Simulation summary

Within HSE06, RbLiAg2Se2 (space group C2/m) is found to have a me* of 0.46 m_e.
Within r²SCAN, CH6BF4N3 (space group R3m) is found to have a me* of 2.27 m_e.
Al7P4Sb3 (space group R3) (biaxially strained by -1% in the (11-20) plane) was studied in PBEsol (remark: doubtful), where its me* equals 0.31 m_e.
magnesium zinc chloride (MgZn2Cl6) (space group C2/m) (biaxially strained by -2.25% in the (001) plane) was studied in rVV10, where its me* equals 0.40 m_e.
lutetium cobalt gallium oxide (LuCoGaO4) (space group Cm) was studied in PBEsol, where its me* equals 0.41 m_e.
Zn2Sc2S2Se3 (space group P-3m1) was studied in SCAN+rVV10, where its me* equals 0.53 m_e.
C2H7N3O2 (space group P-1) (at 2 GPa) was studied in HISS, where its me* equals 2.73 m_e.
tantalum vanadium oxide (TaVO5) (space group Pmc2_1) (biaxially strained by +1.5% in the (001) plane) was studied in LDA, where its me* equals 1.53 m_e.
zirconium sulfide (ZrS3) (space group P2_1/m) (under +4.5% shear between [001] and [010]) was studied in GFN1-xTB (tight binding) (remark: doubtful: it relaxed to a cell whose proportions differ from the given one's by over 8%), where its me* equals 0.89 m_e.
Within PBEsol, LiVSe2 (space group R3m) (+1.5% biaxial strain in the (0001) plane) is found to have a me* of 1.03 m_e.
Within PBEsol, orthorhombic-I HfO2 (space group Pbca) (+3% shear strain between [001] and [010]) is found to have a me* of 1.17 m_e.
Al7Sb5As2 (space group R3m) (biaxially strained by +1% in the (0001) plane) was studied in TASK, where its me* equals 0.25 m_e.